Within DFT-r2SCAN, a neutral H interstitial in Sn2GeSi in P3m1 (under -0.75% of biaxial strain in the (0001) plane, 36-atom cell, from the pure elements) (remark: doubtful: it includes the strain energy of another functional's geometry) is found to have a defect formation energy of 1.14 eV.